Calculated properties

hydroxylated monoclinic HfO2(-111), with 2.3 terminal OH and 2.3 bridging OH per nm², reaction MoCl5 → MoCl4* + Cl*, 1.31 nm² cell; ωB97M-V//r2SCAN+rVV10 (remark: r2SCAN+rVV10 missed its lab check on barriers; a higher saddle may lie on the way; an unconfirmed saddle; other bonds change too; the saddle covers only part of the step; the saddle may be that of another motion); ETS − E(separated reactants) -3.22 eV
pristine Cu(111), reaction C6H5S* + H2 → PhSH + H* at a full inhibitor layer of benzenethiol (bound by PhSH → C6H5S* + ½ H2; 5.4 per nm²), A = 1.48 nm², P = 10 Pa; transition-state theory on r2SCAN+rVV10 (remark: this method missed its lab check on layers' densities and losses; a higher saddle may lie on the way; may be too slow, as its settled product isn't used); lg(k_rev/s⁻¹), T = 250 °C 7.8; decadic logarithm of the reaction probability per incident molecule at 250 °C -10.8
clean TiN (100) facet, reaction [CH3O]* + Mo(cht)(CO)3 → [CH3O]Mo(cht)(CO)2* + CO (Mo(cht)(CO)3 = tricarbonyl(cycloheptatriene)molybdenum) at a full inhibitor layer of trimethoxy(propyl)silane (bound by Si(nPr)(OMe)3 → SiC5H13O2* + CH3O*; 1.7 per nm²), less one molecule per cell,, A = 1.78 nm², P = 10 Pa; transition-state theory on r2SCAN+rVV10 (remark: not checked against measurements; a spectator ligand has slipped on or left its metal; an unconfirmed saddle; the separated products may be too high; with estimated vibrations); log10(net TOF / s⁻¹) at 150 °C, without competing reactions -8.8; log10(net TOF / s⁻¹) at 250 °C, without competing reactions -3.9; log10(net TOF / s⁻¹) at 350 °C, without competing reactions -0.7
OH-terminated amorphous SiO₂ (4.1 OH nm⁻²), dicarbonyl(methylcyclopentadienyl)(nitrosyl)molybdenum adsorbed on a full inhibitor layer of acetic acid (bound by AcOH + OH* → C2H3O2* + H2O; 3.4 per nm²), 1.45 nm² periodic slab model; HSE06-D3(BJ)//r2SCAN+rVV10 (remark: not checked against measurements; one patch of a glass that a learned potential made; the slab has a lower form); energy of molecular adsorption, with negative values meaning bound -0.76 eV
pristine Ru(0001), reaction Ni(dmap)2 → Ni(dmap)* + dmap* (Ni(dmap)2 = bis(1-dimethylamino-2-propoxo)nickel), 1.57 nm² periodic slab model; optB88-vdW//r2SCAN+rVV10 (remark: r2SCAN+rVV10 missed its lab check on barriers; the adsorbed molecule has a nearly broken bond; the saddle may be that of another motion); activation energy Ea referenced to the adsorbed state -0.03 eV
bare Mo(110), reaction MoO2Cl2 → MoO2Cl* + Cl* at a full inhibitor layer of phenylphosphonic acid (bound by PhPO3H2 → PC6H6O3* + ½ H2; 2.0 per nm²), 1.54 nm² cell, gas at 10 Pa; transition-state theory on rev-vdW-DF2//r2SCAN+rVV10 (remark: not checked against measurements; an unconfirmed saddle; other bonds change too; with estimated vibrations); Arrhenius parameter Ea for the rate constant from the adsorbed state at 400 °C 0.89 eV; common logarithm of the forward reaction rate coefficient (per second, from the adsorbed state) at 400 °C 6.5; lg(k_rev/s⁻¹), T = 400 °C 10.1; base-10 logarithm of the per-site forward rate in s⁻¹ at 400 °C, assuming no reverse reaction 4.2
native cobalt oxide, modelled as wurtzite CoO(0001) with 5.7 bridging OH/nm², reaction O-H* + MoO2Cl2 → O-MoO2Cl* + HCl at a full inhibitor layer of aniline (bound by aniline + OH* → C6H6N* + H2O; 3.6 per nm²), less one molecule per cell,, A = 1.40 nm², P = 10 Pa; transition-state theory on r2SCAN+rVV10 (remark: not checked against measurements; the reference layer relaxed to a lower form; with estimated vibrations); log10(net TOF / s⁻¹) at 250 °C, without competing reactions -0.3; log10(net TOF / s⁻¹) at 400 °C, without competing reactions 2.5; log10(net TOF / s⁻¹) at 550 °C, without competing reactions 3.6
amorphous Si₃N₄ with surface densities of 4.3 NH₂ and 4.3 NH per nm², MoO2Cl2 adsorbed on a full inhibitor layer of octylphosphonic acid (bound by OctPO3H2 + NH2* → PC8H18O3* + NH3; 4.3 per nm²), less one molecule per cell,, 1.16 nm² periodic slab model; r2SCAN+rVV10 (remark: not checked against measurements; one patch of a glass that a learned potential made; the reference layer relaxed to a lower form; the slab has a lower form); energy of molecular adsorption, with negative values meaning bound -0.55 eV
Si₀.₅Ge₀.₅(100)-2×1 surface with one hydrogen atom bonded to each end of every dimer, reaction RuCp2 → Ru(C5H5)* + C5H5* (RuCp2 = bis(cyclopentadienyl)ruthenium), A = 1.22 nm², P = 10 Pa; transition-state theory on rev-vdW-DF2//r2SCAN+rVV10 (remark: this method missed its lab check on sticking probabilities; a lower path may exist; one random arrangement of the alloy; other bonds change too; the saddle covers only part of the step; with estimated vibrations); common logarithm of the forward reaction rate coefficient (per second, from the adsorbed state) at 250 °C -14.4
pristine Pt(111), reaction Ru(acac)3 → C15H20O6Ru* + H* (by C-H scission; Ru(acac)3 = tris(acetylacetonato)ruthenium), 1.67 nm² periodic slab model; RPBE//r2SCAN+rVV10 (remark: not checked against measurements; its electronic state is in doubt); ΔE, separated reactants → adsorbed products 1.28 eV
amorphous Al₂O₃ with 7.2 OH per nm² after the reaction O-H* + Ru(EtCp)(NC4H4) → O-Ru(EtCp)* + pyrrole, reaction Ru(EtCp)* + H2 → RuH(EtCp)* + H* (with that H on an atom that held the fragment), A = 1.11 nm², P = 10 Pa; transition-state theory on r2SCAN+rVV10 (remark: not checked against measurements; one patch of a glass that a learned potential made; the precursor's own reaction is doubtful; the reference surface relaxed to a lower form; the slab has a lower form); Arrhenius parameter Ea for the rate constant from the adsorbed state at 250 °C 1.03 eV; log10 of the prefactor of the reaction from the adsorbed state in s⁻¹ at 250 °C 13.1; common logarithm of the forward reaction rate coefficient (per second, from the adsorbed state) at 250 °C 3.2; base-10 logarithm of the per-site forward rate in s⁻¹ at 250 °C, assuming no reverse reaction -5.3
pristine W(110), reaction Hf(NMe2)4 → C8H23HfN4* + H* (by C-H scission; Hf(NMe2)4 = tetrakis(dimethylamido)hafnium) at a full inhibitor layer of phenol (bound by phenol → C6H5O* + ½ H2; 2.7 per nm²), less one molecule per cell,, 1.48 nm² periodic slab model; rev-vdW-DF2//r2SCAN+rVV10 (remark: not checked against measurements); ΔE, separated reactants → adsorbed products -1.21 eV
hydroxylated monoclinic ZrO2(-111), with 4.5 bridging OH per nm², carrying the product of Ru(C6H6)(chd) → Ru(C6H6)* + chd, reaction Ru(C6H6)* + H2 → RuH(C6H6·H)*, A = 1.33 nm², P = 10 Pa; transition-state theory on ωB97M-V//r2SCAN+rVV10 (remark: not checked against measurements; a lower path may exist; with estimated vibrations); Arrhenius parameter Ea for the rate constant from the adsorbed state at 250 °C 0.50 eV; common logarithm of the forward reaction rate coefficient (per second, from the adsorbed state) at 250 °C 7.1; base-10 logarithm of the per-site forward rate in s⁻¹ at 250 °C, assuming no reverse reaction -0.8
bare TaN(100) (cubic, distorted), reaction HfCp(NMe2)3 → Hf(C5H5)(NMe2)2* + NMe2* (HfCp(NMe2)3 = (cyclopentadienyl)tris(dimethylamido)hafnium), 1.54 nm² periodic slab model; RPBE//r2SCAN+rVV10 (remark: not checked against measurements; a structure isn't fully relaxed; its electronic state is in doubt; the ideal slab's distortion is peculiar to this cell); ΔE, separated reactants → adsorbed products -0.37 eV
Si(100)-(2×1) with one Si–NH₂ and one Si–H per dimer and all Si–NH₂ sites along the same edge of the row, HfCl4 adsorbed, 1.18 nm² periodic slab model; transition-state theory on ωB97M-V//r2SCAN+rVV10 (remark: not checked against measurements); activation energy for molecular desorption from the Arrhenius equation at 250 °C 1.92 eV; log10(k_des/s⁻¹) for molecular desorption at 150 °C -4.5; log10(k_des/s⁻¹) for molecular desorption at 250 °C -0.1; log10(k_des/s⁻¹) for molecular desorption at 350 °C 2.8; log10(k_des/s⁻¹) for molecular desorption at 450 °C 5.0
amorphous MoO3 with 4.1 OH per nm² (a model of molybdenum's native oxide), carrying the product of O-H* + Ru(EtCp)2 → O-Ru(EtCp)* + EtCpH, reaction Ru(EtCp)* + H2 → RuH(EtCp)* + H* (with that H on an atom that held the fragment), A = 1.46 nm², P = 10 Pa; transition-state theory on r2SCAN+rVV10 (remark: not checked against measurements; from a constrained structure, not a true saddle; its electronic state is in doubt; one patch of a glass that a learned potential made; the product can fall back, so it assumes a further step that takes 1 s; the reference surface relaxed to a lower form; with estimated vibrations); log10(net TOF / s⁻¹) at 150 °C, without competing reactions -8.7; log10(net TOF / s⁻¹) at 250 °C, without competing reactions -9.0; log10(net TOF / s⁻¹) at 350 °C, without competing reactions -9.2; log10(net TOF / s⁻¹) at 450 °C, without competing reactions -9.4
Si(110), with one H on each top Si atom versus amorphous SiO2 with 4.1 OH per nm², initial uptake of MoOCl4 with no inhibitor, precursor at 10 Pa; transition-state theory on optB88-vdW//r2SCAN+rVV10 (no better than guessing on published processes) (remark: r2SCAN+rVV10 missed its lab check on sticking probabilities; first steps on ideal surfaces, not a film's selectivity; one patch of a glass that a learned potential made; the limits are for a further step that takes 1 s or no time; the slab has a lower form; this approach missed its lab check on selectivity; uptake on H-terminated Si(110) may be too low); lower limit of log10 of the uptake rate on hydrogen-terminated silicon (110) over that on SiO₂ at 250 °C -8.7; lower limit of log10 of the uptake rate on hydrogen-terminated silicon (110) over that on SiO₂ at 400 °C -6.0; lower limit of log10 of the uptake rate on hydrogen-terminated silicon (110) over that on SiO₂ at 550 °C -4.3; upper bound on log10 of the ratio of the uptake rate on H-terminated Si(110) to that on SiO₂ at 250 °C -5.5; upper bound on log10 of the ratio of the uptake rate on H-terminated Si(110) to that on SiO₂ at 400 °C -3.6; upper bound on log10 of the ratio of the uptake rate on H-terminated Si(110) to that on SiO₂ at 550 °C -2.3
bare C54 TiSi₂(001) surface, reaction Ru(acac)3 → C15H20O6Ru* + H* (by C-H scission; Ru(acac)3 = tris(acetylacetonato)ruthenium), 1.57 nm² periodic slab model; optB88-vdW//r2SCAN+rVV10 (remark: not checked against measurements; other bonds change too; the slab has a lower form); ΔE, separated reactants → adsorbed products -5.61 eV
hydroxylated (0001) surface of wurtzite ZnO with 5.6 bridging OH groups per nm², reaction MoO2Cl2 → MoO2Cl* + Cl* at a full inhibitor layer of (dimethylamino)trimethylsilane (bound by SiMe3(NMe2) + H* → SiC3H9* + C2H7N; 2.8 per nm²), A = 1.44 nm², P = 10 Pa; transition-state theory on r2SCAN+rVV10 (remark: not checked against measurements; a product has no bond to the surface, and might desorb; a surface atom is drawn up, over an unknown barrier; from a constrained structure, not a true saddle; the polar slab has an unscreened field; the product can fall back, so it assumes a further step that takes 1 s; the top may be a constrained point on the way into the layer; with estimated vibrations); log10(net TOF / s⁻¹) at 250 °C, without competing reactions -7.7; log10(net TOF / s⁻¹) at 400 °C, without competing reactions -9.1; log10(net TOF / s⁻¹) at 550 °C, without competing reactions -9.9